orthorhombic CaBa2F6 in #71, La atom occupying a Ca lattice site (LaCa), Δμ at the growth limit of lowest defect ΔHf; r²SCAN with HSE06 band edges (remark: further charges may be stable); formation energy with Fermi level at valence band top (charge +1): -7.30 eV
trigonal MnHfSb2 (0001) in #164, outermost layer a half layer of Mn, subsurface Sb; DFT (r2SCAN); outer atoms move out from slab middle (Mn): -0.34 Å
ilmenite-type VCuO3 in #148; DFT (r2SCAN); energy above hull: 0.0 meV/atom; cohesive energy: 5.33 eV/atom; density: 5.47 g/cm³
tetragonal Bi2NdO4I in #123, Pb atom occupying a Bi lattice site (PbBi); r²SCAN with HSE06 band edges; unpaired electrons (charge +1): 0.00; unpaired electrons (charge 0): 1; unpaired electrons (charge -1): 0.00
orthorhombic Cd2PtBa (100) in #63, outermost layer Cd2PtBa, subsurface Cd2PtBa; DFT (r2SCAN); tensile surface stress averaged over directions: 0.8 N/m
4H-carborundum in #186, complex of a Mg atom occupying a Si lattice site and the C vacancy (MgSi–VC); hybrid DFT (HSE06); binding energy (positive if they attract) (Fermi level at the valence band's top): 1.53 eV; binding energy (positive if they attract) (Fermi level at mid-gap): 3.36 eV; binding energy (positive if they attract) (Fermi level at the conduction band's bottom): 0.84 eV; binding energy (positive if they attract) (between neutral defects): 4.93 eV
gallium mononitride, complex of a Ca atom occupying a Ga lattice site and the Ga vacancy (CaGa–VGa); hybrid DFT (HSE06) (remark: Ca_Ga–v_Ga(-4) may not be converged; Ca_Ga–v_Ga can rearrange into a lower defect); net spin moment (charge -4): 0 μB
bixbyite diindium trioxide, Be atom occupying an In lattice site (BeIn); hybrid DFT (HSE06) (remark: the host may rearrange around Be_In(+1)); net spin moment (charge +1): 2 μB
K6Na3GaSb4 in P63/mmc, Mn on Ga's site; r²SCAN+rVV10 with HSE06 band edges; unpaired electrons (charge +1): 3; unpaired electrons (charge 0): 4; unpaired electrons (charge -1): 5
K8Na3Tl13 in R-3m, (0001) surface, ending in 3 Tl over K; DFT (r2SCAN); work function: 2.89 eV
C8H12Li2N2O13 in P21/m, (10-1) surface, ending in LiO2 over H6O2, from the bulk band edges; hybrid DFT (HSE06); electron affinity: 4.07 eV
orthorhombic SbP2O6 (100) in #63, outermost layer a half layer of Sb, subsurface 2 O; DFT (r2SCAN); tensile surface stress averaged over directions: 0.8 N/m
aluminium nitride, complex of a Ti atom occupying an Al lattice site and a Zn atom occupying an Al lattice site (TiAl–ZnAl); hybrid DFT (HSE06) (remark: at or just beyond a band edge in HSE06); transition level above valence band (-1/-2): 5.65 eV; transition level below conduction band (-1/-2): -0.05 eV
cubic RuFeTiSi in #216, Sb atom occupying a Si lattice site (SbSi), Δμ at the growth limit of lowest defect ΔHf; r²SCAN with HSE06 band edges; formation energy with Fermi level in mid gap: 1.46 eV
trigonal ZnMgO2 (11-20) in #156, outermost layer ZnMgO2, subsurface ZnMgO2; DFT (r2SCAN); outer atoms move out from slab middle (Mg): -0.08 Å; outer atoms move out from slab middle (Zn): -0.28 Å; outer atoms move out from slab middle (O): -0.02 Å
dolomite calcium magnesium dicarbonate in #148, Co atom occupying a Mg lattice site (CoMg); hybrid DFT (HSE06); transition level above valence band (+1/0): 1.05 eV; transition level below conduction band (+1/0): 6.17 eV; transition level above valence band (0/-1): 5.76 eV; transition level below conduction band (0/-1): 1.45 eV
rocksalt titanium(IV) carbide in #225; DFT (r2SCAN); energy of formation: -0.98 eV/atom; vs experiment: formation enthalpy = -184.5 kJ/mol, or -0.95618 eV/atom (298.15 K)
Mg2Cd2TeSe3 in C2, (001) surface, ending in half a plane of Cd over Te, from the bulk band edges; r²SCAN+rVV10; electron affinity: 4.08 eV
monoclinic CdHgO2 in #12, La atom occupying a Hg lattice site (LaHg); r²SCAN with HSE06 band edges (remark: The perfect crystal gains by a distortion that a defect or a carrier set off in the larger supercell, so it is probably unstable at 0 K, and these numbers are for the undistorted form); transition level above valence band (+1/0): 1.86 eV; transition level below conduction band (+1/0): 0.07 eV
orthorhombic Mg3SeS2 in #71, vanadium atom occupying a Mg lattice site, Wyck. 4i, x/a = 0, y/b = 0, z/c = 0.33; r²SCAN with HSE06 band edges; unpaired electrons (charge +2): 1; unpaired electrons (charge +1): 2; unpaired electrons (charge 0): 3
monoclinic ZnSiAsP (010) in #9, outermost layer ZnAs, subsurface SiP, from the bulk band edges; DFT (r2SCAN); ionization energy: 5.38 eV
MnSr2Si2O7 melilite (100), outermost layer O, subsurface Sr, from the bulk band edges; hybrid DFT (HSE06); ionization energy: 6.29 eV
SrMgZnF6 in P-31c, Sr vacancy; r²SCAN with HSE06 band edges (remark: further charges may be stable); transition level above valence band (-1/-2): 3.00 eV; transition level below conduction band (-1/-2): 4.86 eV
orthorhombic AgLaBaSe2S in #63, small electron polaron; r²SCAN+rVV10 (remark: no self-trapped carrier was found); trapping energy: 0.00 eV